When Al on the N site (AlN) in wurtzite aluminium nitride [P6_3mc] (total magnetic moment 1 μB for q = -1 and 0 μB for q = -2) is calculated with DD-r²SCAN (remark: such values missed their lab check), the emission width at 0 K (electron capture at charge -1) is 0.49 eV and the emission width at 0 K (hole capture at charge -2) is 0.50 eV.

When P on the Ge site (PGe) in alpha-quartz germanium(IV) oxide (total magnetic moment 1 μB for q = 0 and 0 μB for q = -1) is calculated with HSE06 (remark: one charge is never the lowest (negative U); such values missed their lab check), the emission width at 0 K (hole capture at charge -1) is 0.52 eV.

We ran HSE06 on a pair made of Si on the N site and Al on the Si site (SiN–AlSi) in beta-trisilicon tetranitride (at the N site with 3 Si neighbors (average distance 1.74 Å), spin moment 1 μB in the -1 charge state and 0 μB in the -2 charge state) (remark: one charge is never the lowest (negative U); the pair isn't bound at some charges; such values missed their lab check) and found that its emission width at 0 K (electron capture at charge -1) is 0.53 eV and its emission width at 0 K (hole capture at charge -2) is 0.54 eV.

We ran HISS on Sn on Ga's site next to a vacancy of As in zinc-blende GaAs [F-43m] (net spin 0 μB at charge 0 and 1 μB at charge -1) (remark: the same atoms are lower as another defect; such values missed their lab check) and found that its emission width at 0 K (hole capture at charge -1) is 0.13 eV.